When the band of the bend of OH bonded to Si (mixed with the motion of the slab's own bonds; Si-O stretch of OH bonded to Si; 8 modes per cell) on α-cristobalite SiO2(101) with 4.9 single silanols per nm² (1.6 nm² cell) is calculated with DFT-PBEsol (remark: not checked against measurements), the infrared band strength per cell for out-of-plane polarisation is 790 km/mol.
When the band of the Si-H stretch of SiH bonded to three Si (one mode per cell) at the reacting site after the step Si-H* + MoO2Cl2 → Si-MoO2Cl* + HCl on Si(100)-(2×1), with one H on each dimer atom (1.2 nm² cell) is calculated with DFT-PBEsol (remark: not checked against measurements; the product may have lower forms), the infrared band strength per cell for out-of-plane polarisation is 2.8 km/mol.
When the band of the antisymmetric N-H stretch of weakly hydrogen-bonded NH2 bonded to Si (one mode per cell) at the reacting site before the step N-H* + SiH2I2 → N-SiH2I* + HI on β-Si₃N₄(0001) covered with NH₂ (6.0 nm⁻²) and NH (6.0 nm⁻²) (1.5 nm² cell) is calculated with DFT-PBEsol (remark: not checked against measurements; rough, from few k-points), the integrated IR absorption intensity per cell, summed over both in-plane polarisations is 36 km/mol.
We ran DFT-PBEsol on the band of the O-H stretch of hydrogen-bonded OH bonded to two Al (the 2nd highest in wavenumber of 4 such; 3 modes per cell) at the reacting site before the step O-H* + O-MoF5* → (O)2MoF4* + HF (earlier: MoF6 binds at O-H and loses F as HF) on hydroxyl-terminated α-Al₂O₃(0001) (15.3 μ-OH/nm²) (1.4 nm² cell) (remark: not checked against measurements; rough, from few k-points) and found that its integrated IR absorption intensity per cell, summed over both in-plane polarisations is 160 km/mol.
We ran rev-vdW-DF2 on the band of the Si-Si stretch of SiH3 bonded to Si (mixed with the Ge-Si stretch of SiH2 bonded to Ge and Si; one mode per cell) at the reacting site after the step Si2H6(g) → Si2H5* + H* (at two bonded surface atoms (bare Ge and bare Ge)) on otherwise H-covered Ge(110) (1.4 nm² cell) (remark: not checked against measurements; the product may have lower forms) and found that its infrared band strength per cell for out-of-plane polarisation is 1.4 km/mol.
We ran DFT-PBEsol on the band of the bend of OH bonded to two Hf (mixed with the wag of OH2 bonded to Hf; bend of OH bonded to Hf; the lower in wavenumber of 2 such; 5 modes per cell) on hydroxylated m-HfO₂(1̄11) surface (coverages in nm⁻²: terminal OH 2.3, bridging OH 2.3, H₂O 2.3) (1.3 nm² cell) (remark: not checked against measurements) and found that its infrared band strength per cell for out-of-plane polarisation is 170 km/mol.